vanadium sulfide (V7S13) (space group R3, No. 146)
functional: r²SCAN
remark: the magnetic order is undecided
maximum local magnetic moment: 1.91 Bohr magnetons
μ0M: 0.00 T
lowest energy among non-FM spin configurations, referenced to FM: -1 meV per magnetic atom

Cs4Na4Sb (space group I4/m)
functional: r²SCAN
maximum local magnetic moment: 0.12 Bohr magnetons
μ0M: 0.00 T
absolute DOS spin polarization at EF: 0.00 %

Fe6Li3Na9O32P8 (space group R3, No. 146)
functional: r2SCAN+U
remark: the magnetic order is undecided
maximum local magnetic moment: 3.37 Bohr magnetons
μ0M: 0.00 T
lowest energy among non-FM spin configurations, referenced to FM: -1 meV per magnetic atom

Gd2CrN2 (space group I4/mmm)
functional: r²SCAN
maximum local magnetic moment: 6.91 Bohr magnetons
μ0M: 0.00 T
absolute DOS spin polarization at EF: 0.00 %
lowest energy among non-FM spin configurations, referenced to FM: -139.6 meV per magnetic atom